Simulation summary

## SiGe5N8 (I-4), +2% biaxial strain in the (001) plane
HSE06@PBE results
calculated direct gap Eg,dir: 3.203 eV

## LiIrGa2 (Fm-3m), +3% biaxial strain in the (001) plane
DFT-PBEsol results
density of states within about 0.2 eV of the Fermi energy: 0.395 states/eV per atom
mean Fermi speed: 7.876 10⁵ m/s
mean in-plane stress σ∥ (positive = tensile): 2.966 GPa

## Na3Sb (sodium antimonide) (Pmm2)
DFT-r2SCAN results
lattice constant a: 3.448 angstrom
unit cell dimension b: 5.411 angstrom
unit cell dimension c: 6.063 angstrom
D_calc: 2.800 g/cm³
mean nearest-neighbour (NN) spacing: 3.254 angstrom
minimum distance from Na to its nearest neighbors: 3.209 angstrom
experiment: Na3Sb (hexagonal, P63/mmc): density = 2.67 g/cm³ (calculated from crystal structure)

## SnTiC2 (R-3m), at the lattice parameters of SnTiN2
DFT-PBEsol results
density of states within about 0.2 eV of the Fermi energy: 0.488 states/eV per atom
mean Fermi speed: 5.023 10⁵ m/s